Computed values

According to r²SCAN+rVV10, MgRu2Se5 [Cmc21] has an average volume per atom of 19 Å3/atom.

According to r²SCAN+U, Li3Co2CrO6 [P-3m1] has an energy gain ΔE of the spin-spiral (SS) state vs. the lowest collinear state of 1.9 meV per magnetic atom, a spin rotation per unit length along the spiral propagation direction of 846 ° per nm, a spin-spiral wavelength λ of 4 angstrom and an angular deviation δθ from collinearity for the nearest twisted spin pair in the magnetic spiral of 60 deg.

At the r²SCAN+U+rVV10 level, Mn3Si4O12 [P-1] shows a maximum magnetic moment on an individual atom of 4.19 μ_B, a spontaneous magnetization of 0.00 T and a lowest energy among non-FM spin configurations, referenced to FM of -40 meV per magnetic atom.

According to r²SCAN+rVV10, the (001) surface plane of Zr5P10O28F14 [C2/m] (remark: perhaps lowered by a distortion) has an E_surf of 0.1 J/m².

According to r²SCAN+rVV10, ScAs3Se6 [P21/m] has a mass per unit volume of 4.98 g/cm^3, a ΔE vs. competing phases of 27 meV atom⁻¹ and a cohesive energy of 3.53 eV per atom.

According to r²SCAN+rVV10, Ru2P2S [P21/c] has an E_f of -0.6 eV per atom.

At the r2SCAN level, MgCuZn3 [R-3m] shows a mass per unit volume of 6.35 g/cm^3, a ΔE vs. competing phases of 71 meV atom⁻¹, a cohesive energy of 2.09 eV per atom and a Fermi-level density of states of 0.27 per eV per atom.

According to r²SCAN+U, CoGa2TiO6 [Ibca] has a maximum magnetic moment on an individual atom of 2.55 μ_B, a spontaneous magnetization of 0.00 T and a lowest energy among non-FM spin configurations, referenced to FM of -3.4 meV per magnetic atom.

At the r2SCAN level, CeCoB4 [Cmmm] shows a K0 of 197 GPa.

At the HSE06 level, aluminum phosphate (AlPO4) [Pnma] shows a calculated direct band gap of 7.70 eV.

At the r2SCAN level, the (20-21) surface plane of Co2AlGe [P-6m2] shows an E_surf of 1.4 J/m².

At the r²SCAN+U level, Gd3TiO6 [P1] shows an E_f of -3.6 eV per atom.

At the r2SCAN level, lead pyrotantalate (Pb2Ta2O7) [Ima2] (remark: with spin-orbit coupling) shows a ΔE vs. competing phases of 33 meV atom⁻¹.

According to r2SCAN, La3Nb2Ge2 [P2/m] has an average volume per atom of 26 Å3/atom.

At the r2SCAN level, the (210) surface plane of Ti3Mn8Sn5 [Pm-3m] shows an E_surf of 1.2 J/m².

At the r2SCAN level, Sr2NiPd3 [R-3m] shows an E_f of -0.5 eV per atom.